Computed values

At the r2SCAN level, orthorhombic Pd₂In₂Sn [Pmmn] shows a bare Drude plasma energy of 5.84 eV, a minimum unscreened plasma energy over polarizations of 4.69 eV, a lowest plasmon excitation energy of 12.32 eV, a −ε_1/ε_2 at 633 nm of 0.49, a solar absorptance α_s (opaque) of 32 % and a luminous transmittance T_lum for a 10 nm thin film of 23 %.
According to r2SCAN, tetragonal LaRh₂GeBi [P4/nmm] has a bare Drude plasma energy of 3.54 eV, a minimum unscreened plasma energy over polarizations of 1.82 eV, a lowest plasmon excitation energy of 11.60 eV, a solar absorptance α_s (opaque) of 46 %, a luminous transmittance T_lum for a 10 nm thin film of 34 % and a hyperbolic spectral bandwidth Δ(ħω) of 0.00 eV.
At the r2SCAN level, tetragonal BaScPd [P4/nmm] shows a bare Drude plasma energy of 2.60 eV, a minimum unscreened plasma energy over polarizations of 1.69 eV, a lowest plasmon excitation energy of 8.87 eV, a −ε_1/ε_2 at 633 nm of 0.57, a solar absorptance α_s (opaque) of 47 % and a luminous transmittance T_lum for a 10 nm thin film of 50 %.
According to r2SCAN, HfAu8 [I4/mmm] has a bare Drude plasma energy of 4.78 eV, a minimum unscreened plasma energy over polarizations of 4.64 eV, a −ε_1/ε_2 at 633 nm of 0.67, a solar absorptance α_s (opaque) of 36 %, a luminous transmittance T_lum for a 10 nm thin film of 40 % and a hyperbolic spectral bandwidth Δ(ħω) of 0.00 eV.
At the r2SCAN level, SrLaMgZn [F-43m] shows a bare Drude plasma energy of 3.79 eV, a lowest plasmon excitation energy of 10.45 eV, a −ε_1/ε_2 at 633 nm of 0.36, a solar absorptance α_s (opaque) of 39 %, a luminous transmittance T_lum for a 10 nm thin film of 32 % and an absorptive part ε_2 of the interband dielectric function averaged from 800 to 2500 nm of 31.
According to r2SCAN, rhombohedral LaScCu₂ [R-3m] has a bare Drude plasma energy of 2.69 eV, a lowest plasmon excitation energy of 11.83 eV, a −ε_1/ε_2 at 633 nm of 0.31, a solar absorptance α_s (opaque) of 43 %, a luminous transmittance T_lum for a 10 nm thin film of 30 % and a hyperbolic spectral bandwidth Δ(ħω) of 0.00 eV.
According to r2SCAN, tetragonal ZrTa₂Pd₉ [I4/mmm] has a bare Drude plasma energy of 4.24 eV, a minimum unscreened plasma energy over polarizations of 3.14 eV, a lowest plasmon excitation energy of 9.85 eV, a solar absorptance α_s (opaque) of 48 %, a luminous transmittance T_lum for a 10 nm thin film of 17 % and a hyperbolic spectral bandwidth Δ(ħω) of 0.00 eV.
According to r²SCAN+rVV10, rhombohedral Ba₃CaY₃Te₈ [R-3m] has a bare Drude plasma energy of 2.13 eV, a minimum unscreened plasma energy over polarizations of 2.07 eV, a lowest plasmon excitation energy of 0.82 eV, an above-plasmon transparency window width of 0.14 eV, a solar absorptance α_s (opaque) of 77 % and a luminous transmittance T_lum for a 10 nm thin film of 82 %.
According to r2SCAN, monoclinic Ni₃Ge₄ [C2/m] has a bare Drude plasma energy of 4.64 eV, a minimum unscreened plasma energy over polarizations of 3.38 eV, a lowest plasmon excitation energy of 18.68 eV, a solar absorptance α_s (opaque) of 41 %, a luminous transmittance T_lum for a 10 nm thin film of 21 % and a hyperbolic spectral bandwidth Δ(ħω) of 0.00 eV.
At the r2SCAN level, hexagonal Ca₂LaNi₆Zn₉ [P6/mmm] shows a bare Drude plasma energy of 4.24 eV, a minimum unscreened plasma energy over polarizations of 3.30 eV, a lowest plasmon excitation energy of 12.35 eV, a −ε_1/ε_2 at 633 nm of 0.21, a solar absorptance α_s (opaque) of 37 % and a luminous transmittance T_lum for a 10 nm thin film of 26 %.
According to r2SCAN, Sc3NiIr2 [Cmmm] has a bare Drude plasma energy of 4.87 eV, a minimum unscreened plasma energy over polarizations of 3.55 eV, a lowest plasmon excitation energy of 12.88 eV, a −ε_1/ε_2 at 633 nm of 0.45, a solar absorptance α_s (opaque) of 41 % and a luminous transmittance T_lum for a 10 nm thin film of 44 %.
At the r2SCAN level, cubic Zr₂MnFe [Fm-3m] shows a bare Drude plasma energy of 5.41 eV, a lowest plasmon excitation energy of 16.53 eV, a solar absorptance α_s (opaque) of 43 %, a luminous transmittance T_lum for a 10 nm thin film of 31 % and an absorptive part ε_2 of the interband dielectric function averaged from 800 to 2500 nm of 23.